Calculated properties

r²SCAN predicts that Ga3O3(PO4) (R3m, #160) has a net moment of 0.00 μB/atom.
r²SCAN+rVV10 gives Be2Ru(CN)6 (Immm, #71) a lowest optical vibration of 51 cm⁻¹, a highest vibration at Γ, with the longitudinal shift of 2269 cm⁻¹, a total width of the hyperbolic ranges of 399 cm⁻¹ and a lowest polar vibration of 220 cm⁻¹.
r²SCAN+rVV10 gives TlBaBiCl6 (P3, #143) a net moment of 0.00 μB/atom.
r²SCAN+rVV10 predicts that MgInSiSe3 (P-31m, #162) has a net moment of 0.00 μB/atom.
r²SCAN gives Li5Al4Sn (P4/mmm, #123) a net moment of 0.00 μB/atom.
r²SCAN gives Cs2ThO3 (C2/m, #12) a volume of 22.4 Å³/atom.
r²SCAN, of the electrons alone, at long wavelengths predicts that BaAl2Te4 (I422, #97) has a birefringence of 0.240 and a refractive index of 2.499.
r²SCAN+rVV10, averaged at 300 K gives NaSnI3 (Imm2, #44) a mean hole mass of 0.45 mₑ.
HSE06+D3 gives Sn(NH3)F2 (Cm, #8) a calculated band gap of 3.97 eV.
r²SCAN predicts that PbIn2O4 (Fd-3m) has a density of 7.80 g/cm³, an energy above competing phases of 56 meV/atom and a cohesive energy of 4.33 eV/atom.
GGA-PBEsol gives BaPd2Bi2 (P4/nmm, #129) a spin polarisation of the current, negative for the minority spin of 0.0 % and a ratio of the middle to the lowest plasma frequency of 2.5.
r²SCAN+rVV10 predicts that HfSnTe4 (Cmc21) has a volume of 31.7 Å³/atom.
r²SCAN gives ZrSb (P213) a density of 7.75 g/cm³, an energy above competing phases of 9 meV/atom, a cohesive energy of 4.92 eV/atom and a states at Fermi level of 0.44 per eV per atom.
r²SCAN predicts that CaP5 (P21/m, #11) has a volume of 20.7 Å³/atom.
r²SCAN+rVV10 predicts that RbI2F (P4/mmm, #123) has an energy of formation of -1.42 eV/atom.
DD-r²SCANH with spin-orbit coupling predicts that LuCuSnS3 (Cmcm, #63) has an excess of the least direct gap over the band gap by DD-r2SCANH of 0.62 eV.
r²SCAN gives BaPtO2 (Cmcm, #63) a volume of 19.4 Å³/atom.
r²SCAN+rVV10, for the best-conducting or the mean polarisation predicts that NiTe (F-43m) has an energy of the lowest plasmon for the best-conducting or the mean polarisation of 3.06 eV.
r²SCAN+U gives BaNiF5 (C2/m, #12) a volume of 13.6 Å³/atom.
a learned potential, on a structure that the potential relaxed and DFT didn't predicts that Hf17Pd17Sn16H4 (I-4) has a volume by a learned potential, on a structure that it relaxed and DFT didn't of 19.51 Å³ per atom, a formation energy by a learned potential, on a structure that it relaxed and DFT didn't of -0.717 eV per atom and an energy above rivals by a learned potential, on a structure that it relaxed and DFT didn't of 58 meV per atom.
r²SCAN gives CoPtO2 (R-3m, #166) a mean absorption of a small sphere in water from 700 to 1350 nm of 7.1 μm² per μm³ and a mean absorption of a small sphere in water from 400 to 700 nm of 16.6 μm² per μm³.
a calculation of effective masses (r²SCAN on HSE06's structure, without spin-orbit coupling) gives IrPS (P213, #198) a distance from the holes' edge to the other spin's of 0.00 eV.
r²SCAN gives CaZnBeN2 (P3m1, #156) an energy of formation of -0.72 eV/atom.
r²SCAN gives SrCd2Ge2 (I4/mmm, #139) an energy of formation of -0.36 eV/atom.